First-principles data

compound  case  method  remark  result
Si(111) with a single hydrogen atom chemisorbed on each first-layer silicon atom  etch step (*Si)3SiBr + HBr(g) → (*Si)2SiBr2 + *SiH (HBr breaking the Si-Si back bond), 1.15 nm² slab model  transition-state theory on rev-vdW-DF2//r2SCAN+rVV10  r2SCAN+rVV10 missed its lab check on barriers; a higher saddle may lie on the way; a lower path may exist; other bonds change too  log10 of the reaction rate per free site in s⁻¹ from the gas phase at 1 Torr and 25 °C -25.0; log10 of the reaction rate per free site in s⁻¹ from the gas phase at 1 Torr and 250 °C -13.2; log10 of the reaction rate per free site in s⁻¹ from the gas phase at 1 Torr and 600 °C -6.8; log10 of the elementary-step rate constant in s⁻¹ from the adsorbed state at T = 25 °C -18.5; log10 of the elementary-step rate constant in s⁻¹ from the adsorbed state at T = 250 °C -5.5
alpha-cristobalite SiO₂ (101) surface, single silanol coverage 4.9 /nm²  reaction Hf-O-H* + TiCl4 → Hf-O-TiCl3* + HCl (next cycle's ligand exchange; following O-H* + HfCl4 → O-HfCl3* + HCl and then O-HfCl3* + H2O → O-HfCl2(OH)* + HCl and then O-HfCl2(OH)* + H2O → O-HfCl(OH)2* + HCl and then O-HfCl(OH)2* + H2O → O-Hf(OH)3* + HCl; the grafted Hf is bonded to one O and one OH of the surface), lateral cell area of 1.63 nm²  transition-state theory on RPBE//r2SCAN+rVV10  r2SCAN+rVV10 missed its lab check on barriers; a lower path may exist; other bonds change too; the products lie above the transition state  log10 of the reaction rate per free site in s⁻¹ from the gas at 1 Torr and 100 °C -9.2; log10 of the reaction rate per free site in s⁻¹ from the gas at 1 Torr and 200 °C -7.1; log10 of the reaction rate per free site in s⁻¹ from the gas at 1 Torr and 300 °C -5.7; log10 of the reaction rate per free site in s⁻¹ from the gas at 1 Torr and 400 °C -4.7